Calculated properties

Crystal & Symmetry & System & Method & Remark & Result \\
\hline
NaCa$_2$TaO$_5$ & Immm & - & vdW-DF3-opt2 & - & V/N 14.1 Å³ per atom \\
AlB2-type MoB$_2$ & - & - & r2SCAN+D3(BJ)-ATM+SOC & - & average DOS within approximately ±0.4 eV of the Fermi level 0.466 states/eV per atom \\
B$_2$PAs & Pmc2$_1$ & - & PBEsol & - & minimum optical phonon frequency ω$_{min}$ at the Γ point (imaginary modes negative) 137.6 cm^-1 \\
Hf3VN4 & P-6m2 & on the lattice of Hf3NbN4 & PBEsol & - & phonon-induced electrical resistivity parallel to the basal plane at 300 K 142.0 μΩ-cm; c-axis electron-phonon resistivity at 300 K 46.67 μΩ-cm; e-ph coupling constant 0.813; mean free path l$_e$ of conduction electrons at 300 K 1.992 nm \\
InBiS$_2$ & C2/m & - & HLE17 & - & calculated E$_{gap}$ 0.00 eV \\
PdZn$_3$ & I4/mmm & - & PBEsol & - & ρ(300 K) 8.7 μΩ-cm \\
RuRhGa$_2$ & P4/mmm & - & r2SCAN+rVV10 & - & V/N 13.4 Å³ per atom \\
beta-SrCN$_2$ & - & at 6 gigapascals & PBEsol & without LO-TO splitting & maximum zone-center phonon frequency (no LO-TO splitting) 2099 cm^-1 \\